Computed values

Crystal, Case, Functional, Remark, Result
Al(001)/P4mm-BaTiO3(001)/Al(001) junction in short circuit, "16 cation planes thick, ending in TiO2 below and BaO above, fcc Al strained to fit the film, started as one domain, polarized away from the top interface, at the interface that the polarization points away from", r²SCAN+rVV10, not checked against measurements; an electrode reconstructed, areal density of O(film)–Al(electrode) contacts 6.4 per nm²; d_min(O_film–Al_electrode) 1.78 angstrom; mean contact distance d(O_film–Al_electrode) 1.78 angstrom; areal density of Ba(film)–Al(electrode) contacts 31.8 per nm²; d_min(Ba_film–Al_electrode) 3.32 angstrom; mean contact distance d(Ba_film–Al_electrode) 3.56 angstrom
a shorted capacitor of polar (Pca21) Hf0.5Zr0.5O2 (001) between RuAl(110) electrodes, "8 cation planes thick, ordered alloy, CsCl-type RuAl strained to fit the film, abrupt single-domain model, polarization counted from cubic fluorite, with 1/2 O removed and 1/2 F added for each outermost cation at its top interface, polarized toward the top interface, at the interface that the polarization points away from", r²SCAN+rVV10, not checked against measurements, areal density of O(film)–Al(electrode) contacts 7.6 per nm²; d_min(O_film–Al_electrode) 1.83 angstrom; mean contact distance d(O_film–Al_electrode) 1.86 angstrom; areal density of O(film)–Ru(electrode) contacts 11.4 per nm²; d_min(O_film–Ru_electrode) 2.14 angstrom; mean contact distance d(O_film–Ru_electrode) 2.22 angstrom